Simulation summary

We ran HSE06 on r2SCAN geometries on an O atom (bonded to 3 Ga at 1.85 to 1.92 Å) in low-density a-InGaZnO$_{4}$ model with ρ = 5.53 g·cm⁻³ (defect-free, quenched sample 8) (remark: such values missed their lab check; a learned potential made the glass) and found that its oxygen-17 quadrupolar coupling C_Q is 5.55 MHz.
We ran r2SCAN on an O atom (bonded to 3 In and 1 Zn at 2.06 to 2.29 Å) in non-crystalline In–Ga–Zn oxide with [In]:[Ga]:[Zn] = 2:2:1 (defect-free, quenched sample 3) (remark: such values missed their lab check; a learned potential made the glass) and found that its oxygen-17 quadrupolar coupling C_Q is 1.99 MHz and its asymmetry η$_{Q}$ of the quadrupole coupling tensor is 0.75.
When an O atom (bonded to 1 In and 2 Ga at 1.87 to 2.20 Å) in non-crystalline In–Ga–Zn oxide with [In]:[Ga]:[Zn] = 1:3:2 (defect-free, quenched sample 1) is calculated with LAK on r2SCAN geometries (remark: such values missed their lab check; a learned potential made the glass), the oxygen-17 quadrupolar coupling C_Q is 4.63 MHz.
We ran r2SCAN on an O atom (bonded to 2 In and 1 Ga; 3.01 Å from the defect) at an O vacancy (charge +2; the missing O was bonded to 2 In, 1 Ga and 1 Zn; nearest metals Zn at 2.5 Å, In at 2.8 Å, Ga at 2.8 Å, In at 3.3 Å and In at 3.5 Å) in non-crystalline In–Ga–Zn oxide with [In]:[Ga]:[Zn] = 3:2:1 (remark: such values missed their lab check; a learned potential made the glass; includes a lasting rearrangement of the glass) and found that its oxygen-17 quadrupolar coupling C_Q is 5.28 MHz and its asymmetry η$_{Q}$ of the quadrupole coupling tensor is 0.68.
When an O atom (bonded to 4 Zn; 3.11 Å from the defect) at an O vacancy (charge 0; the missing O was bonded to 1 Ga and 3 Zn; nearest metals Zn at 1.5 Å, Ga at 1.6 Å, Zn at 2.2 Å, Zn at 2.6 Å and Zn at 2.8 Å) in non-crystalline In–Ga–Zn oxide with [In]:[Ga]:[Zn] = 1:1:4 is calculated with r2SCAN (remark: such values missed their lab check; a learned potential made the glass; includes a lasting rearrangement of the glass), the oxygen-17 quadrupolar coupling C_Q is 2.75 MHz and the asymmetry η$_{Q}$ of the quadrupole coupling tensor is 0.26.
When an O atom (bonded to 2 In and 1 Ga; 3.73 Å from the defect) at interstitial H (charge -1; as a hydroxyl; nearest metals Ga at 2.5 Å, In at 2.6 Å, In at 2.8 Å, In at 2.9 Å and In at 3.0 Å) in amorphous In-Ga mixed oxide with a molar In-to-Ga ratio of 1:1 is calculated with r2SCAN (remark: such values missed their lab check; a learned potential made the glass; metals trap two of the electrons, and in HSE06 such forms are almost never as stable as charge +1; includes a lasting rearrangement of the glass), the oxygen-17 quadrupolar coupling C_Q is 5.14 MHz and the asymmetry η$_{Q}$ of the quadrupole coupling tensor is 0.03.
We ran LAK on r2SCAN geometries on an O atom (bonded to 1 In, 1 Ga and 2 Zn; 2.36 Å from the defect) at an O vacancy (charge 0; the missing O was bonded to 2 In and 2 Zn; nearest metals In at 1.3 Å, In at 1.8 Å, Zn at 2.3 Å, Zn at 2.7 Å and Ga at 3.5 Å) in non-crystalline In–Ga–Zn oxide with [In]:[Ga]:[Zn] = 2:1:1 (remark: such values missed their lab check; a learned potential made the glass; includes a lasting rearrangement of the glass) and found that its oxygen-17 quadrupolar coupling C_Q is -3.15 MHz.
We ran HSE06 on r2SCAN geometries on an O atom (bonded to 1 In, 1 Ga and 2 Zn; to 1 In, 1 Ga and 3 Zn without the defect; 3.38 Å from the defect) at an O vacancy (charge 0; the missing O was bonded to 1 In and 2 Ga; nearest metals Ga at 1.6 Å, Ga at 1.6 Å, In at 2.7 Å, Ga at 3.2 Å and Zn at 3.3 Å) in non-crystalline In–Ga–Zn oxide with [In]:[Ga]:[Zn] = 2:1:2 (remark: such values missed their lab check; a learned potential made the glass) and found that its oxygen-17 quadrupolar coupling C_Q is 2.79 MHz.
When an O atom (bonded to 1 In and 3 Zn at 1.97 to 2.15 Å) in amorphous In-Ga-Zn oxide (In:Ga:Zn = 3:1:2) (defect-free, quenched sample 4) is calculated with r2SCAN with semicore states (remark: such values missed their lab check; a learned potential made the glass), the oxygen-17 quadrupolar coupling C_Q is 2.24 MHz.
We ran HSE06 on r2SCAN geometries on an O atom (bonded to 3 In; 3.41 Å from the defect) at interstitial H (charge -1; as a hydroxyl; nearest metals In at 2.2 Å, In at 2.4 Å, In at 2.5 Å, In at 3.0 Å and In at 3.4 Å) in a-In$_{2}$O$_{3}$ (remark: such values missed their lab check; a learned potential made the glass; it may ionize in a larger cell; metals trap two of the electrons, and in HSE06 such forms are almost never as stable as charge +1) and found that its oxygen-17 quadrupolar coupling C_Q is 5.54 MHz.
When an O atom (bonded to 2 In and 2 Zn; 3.56 Å from the defect) at interstitial H (charge -1; as H on metal; nearest metals Zn at 1.7 Å, In at 1.9 Å, Ga at 2.9 Å, Zn at 3.4 Å and Zn at 3.5 Å) in non-crystalline In–Ga–Zn oxide with [In]:[Ga]:[Zn] = 1:1:2 is calculated with HSE06 on r2SCAN geometries (remark: such values missed their lab check; a learned potential made the glass; usually not the lowest form at this charge), the oxygen-17 quadrupolar coupling C_Q is 1.56 MHz.
When an O atom (bonded to 4 In; 3.77 Å from the defect) at an O vacancy (charge +2; the missing O was bonded to 2 In and 1 Ga; nearest metals Ga at 1.8 Å, In at 2.5 Å, In at 2.6 Å, In at 2.9 Å and In at 3.4 Å) in amorphous In-Ga mixed oxide with a molar In-to-Ga ratio of 2:1 is calculated with LAK on r2SCAN geometries (remark: such values missed their lab check; a learned potential made the glass; includes a lasting rearrangement of the glass), the oxygen-17 quadrupolar coupling C_Q is 2.90 MHz.
When an O atom (bonded to 3 In and 1 Zn; 2.92 Å from the defect) at an O vacancy holding one H (charge -1; as H on metal; the missing O was bonded to 1 In, 2 Ga and 1 Zn; nearest metals Ga at 1.8 Å, In at 2.0 Å, In at 2.2 Å, Zn at 2.5 Å and In at 3.2 Å) in non-crystalline In–Ga–Zn oxide with [In]:[Ga]:[Zn] = 1:2:1 is calculated with HSE06 on r2SCAN geometries (remark: such values missed their lab check; a learned potential made the glass; the structure isn't a minimum in HSE06; metals trap two of the electrons, and in HSE06 such forms are almost never as stable as charge +1), the oxygen-17 quadrupolar coupling C_Q is -3.73 MHz.
When an O atom (bonded to 3 In; 3.35 Å from the defect) at an O vacancy holding one H (charge -1; as H on metal; the missing O was bonded to 4 In; nearest metals In at 1.9 Å, In at 2.1 Å, In at 2.3 Å, In at 2.6 Å and Zn at 3.1 Å) in amorphous In-Zn mixed oxide with a molar In-to-Zn ratio of 1:1 is calculated with LAK on r2SCAN geometries (remark: such values missed their lab check; a learned potential made the glass; it may ionize in a larger cell; metals trap two of the electrons, and in HSE06 such forms are almost never as stable as charge +1), the oxygen-17 quadrupolar coupling C_Q is 4.79 MHz.
We ran HSE06 on r2SCAN geometries on an O atom (bonded to 4 Ga; to 3 Ga without the defect; 2.13 Å from the defect) at an O vacancy (charge +2; the missing O was bonded to 3 Ga; nearest metals Ga at 1.8 Å, Ga at 2.2 Å, Ga at 2.4 Å, Ga at 2.4 Å and Ga at 3.2 Å) in a-Ga$_{2}$O$_{3}$ (remark: such values missed their lab check; a learned potential made the glass; includes a lasting rearrangement of the glass) and found that its oxygen-17 quadrupolar coupling C_Q is -3.64 MHz.
When an O atom (bonded to 1 In and 3 Zn; 3.23 Å from the defect) at an O vacancy (charge 0; the missing O was bonded to 1 In and 3 Zn; nearest metals In at 1.3 Å, Zn at 1.7 Å, Zn at 2.4 Å, Zn at 2.6 Å and Zn at 3.5 Å) in amorphous In-Zn mixed oxide with a molar In-to-Zn ratio of 1:2 is calculated with r2SCAN (remark: such values missed their lab check; a learned potential made the glass), the oxygen-17 quadrupolar coupling C_Q is -2.98 MHz and the asymmetry η$_{Q}$ of the quadrupole coupling tensor is 0.29.